First-principles data

crystal; system; functional; remark; C_Q(⁷¹Ga) [MHz]; EFG tensor asymmetry
amorphous InGaO_x (In/Ga = 1/5); "Ga atom (neighbours O at 1.87, 1.92, 1.98 and 2.00 Å; H at 1.68 Å; nearest metal Ga at 2.95 Å; 1.68 Å from the defect) at an O vacancy holding two H (charge 0; as two H on metals; the missing O was bonded to 1 In and 3 Ga; nearest metals Ga at 2.1 Å, Ga at 2.1 Å, In at 2.3 Å, Ga at 2.8 Å and In at 3.5 Å)"; DFT (r2SCAN); "such values missed their lab check; a learned potential made the glass"; 13.6; 0.45